Calculated properties

When GaRhNiMn₄Si (Pmm2, #25) is calculated with r2SCAN meta-GGA, the E(lowest collinear) − E(spin spiral) is 16.6 meV per magnetic atom, the spin-spiral twist rate q is 206 ° per nm, the real-space periodicity of the spiral magnetic order is 17 Å and the deviation from collinearity of the nearest mutually rotated spins in the spin spiral is 41 degrees.
We ran PBEsol+DMFT at 600 K with J = 0.72 eV and a fixed double counting, paramagnetic on La2FeTiAsN3 (P4/nmm) (j: 0.72, double counting: fixed, bands: pbesol, kelvin: 600) and found that its paramagnetic DMFT band gap is 0.0 eV, its largest long-lived local moment along one axis in paramagnetic DMFT is 0.94 Bohr magnetons and its largest instantaneous local magnetic moment along one axis from DMFT is 2.03 Bohr magnetons.
We ran r2SCAN meta-GGA on Ba2CuO2(BO3) (P21/m) and found that its V/N is 15.3 Å^3/atom.
We ran r2SCAN meta-GGA on the (110) surface of Cr3Ni2C (P4132) and found that its E_surf is 2.42 J/m2.
When a (101)-oriented Hf₂Si surface (I4/mcm, #140) is calculated with r2SCAN meta-GGA, the work function φ is 3.41 eV.
We ran r²SCAN+rVV10 on MgAgLaSe₃ (Pnma, #62) and found that its formation energy is -1.42 eV atom⁻¹.
When CuMg4O5 (I4/mmm) is calculated with r2SCAN meta-GGA (remark: the magnetic order is undecided), the magnetization M is 0.10 μ_B/atom.
We ran r²SCAN+rVV10 on Sn₂SiO₄ (P2, #3) and found that its formation energy is -2.11 eV atom⁻¹.
We ran r²SCAN+U on Ni7O8 (P-3m1) and found that its compression modulus is 195 GPa.
When WBa₂PN₅ (P2₁/c, #14) is calculated with r2SCAN meta-GGA, the magnetization M is 0.00 μ_B/atom.
When Th₃Sm₃La₂O₁₂ (R3m, #160) is calculated with r²SCAN0, the formation energy is -3.78 eV atom⁻¹.
When PaBiO₄ (R3̄m, #166) is calculated with HSE06 hybrid DFT, the Young's modulus calculated with HSE06 is 197 GPa, the modulus of rigidity from HSE06 is 74 GPa, the K_HSE06 is 196 GPa and the specific acoustic impedance is 54.9 MRayl.